Crystal	Symmetry	System	Method	Remark	Electron effective mass m* [m_e]	observed
anatase titanium dioxide	-	-	PW91	-	0.58	electron mass 1 m_e (anatase, smallest effective mass, slightly oxygen-deficient)
Zn2Cd2S3Se	Cm	-	GGA-PBEsol	-	0.12	-
Rb2NaAgTi2O6	C2	-	GGA-PBEsol	-	0.91	-
InBr	Cmcm	sheet, 3 layers	rev-vdW-DF2	-	0.23	-
Sn4SiGe3O16	Imm2	-	LDA	-	0.18	-
SiAs (silicon arsenide)	-	atomically thin sheet	WC	-	0.25	-
YTaBr2Cl6	P1	-	PBE+D3(BJ)	-	2.22	-
Sc2GaBAl4N8	I-4m2	-	revPBE	-	0.55	-
ordered GaSe0.5S0.5	-	atomically thin sheet	r²SCAN	-	0.35	-
HfZrSn4S8Se4	Cm	-	rev-vdW-DF2	doubtful	0.49	-
Sc2InGaSi4O14	C2	-	r²SCAN	-	0.59	-
Mg3ZnSn2Si2O12	R3	-	RPBE	-	0.34	-
Ba2CaPbTi4O12	I4mm	-	r²SCAN	doubtful	0.69	-
t-zirconia	-	-	optB88-vdW	-	0.79	-
2H-WSSe	-	atomically thin sheet, 3-layer slab	PBE+D3(BJ)	-	0.59	-
Mg4Cd3O7	C2/m	-	r²SCAN	-	0.27	-